Simulation summary

When Rh4PdGa3 (P4/mmm) is calculated with r²SCAN, the average Bader volume per Rh atom is 15.8 Å^3, the average Bader volume per Pd atom is 14.7 Å^3 and the average Bader volume per Ga atom is 10.9 Å^3. We ran r²SCAN on La3Pt2Zn9 (Immm, orthorhombic) and found that its average Bader volume per La atom is 21.9 Å^3, its average Bader volume per Pt atom is 24.2 Å^3 and its average Bader volume per Zn atom is 16.9 Å^3. We ran r²SCAN on Sc4MgAg5 (P4/mmm) and found that its average Bader volume per Sc atom is 12.0 Å^3, its average Bader volume per Mg atom is 6.7 Å^3 and its average Bader volume per Ag atom is 28.2 Å^3. When Cs2NdInCl6 (P21/c) is calculated with r²SCAN+rVV10, the average Bader volume per Cs atom is 39.3 Å^3, the average Bader volume per Nd atom is 18.4 Å^3, the average Bader volume per In atom is 29.8 Å^3 and the average Bader volume per Cl atom is 36.4 Å^3. We ran r²SCAN on CuZn4Al (Fmmm, orthorhombic) and found that its average Bader volume per Cu atom is 16.4 Å^3, its average Bader volume per Zn atom is 15.9 Å^3 and its average Bader volume per Al atom is 9.8 Å^3. When Sr3Pd3Zn8 (Immm, orthorhombic) is calculated with r²SCAN, the average Bader volume per Sr atom is 18.8 Å^3, the average Bader volume per Pd atom is 22.2 Å^3 and the average Bader volume per Zn atom is 19.4 Å^3. When BiMnTeO6 (P2_1/c, monoclinic) is calculated with r²SCAN+U, the average Bader volume per Bi atom is 18.1 Å^3, the average Bader volume per Mn atom is 8.0 Å^3, the average Bader volume per Te atom is 8.5 Å^3 and the average Bader volume per O atom is 13.8 Å^3. We ran r²SCAN+U on CeFe(PO4)2 (P-3, trigonal) and found that its average Bader volume per Ce atom is 17.6 Å^3, its average Bader volume per Fe atom is 7.4 Å^3, its average Bader volume per P atom is 2.7 Å^3 and its average Bader volume per O atom is 14.5 Å^3.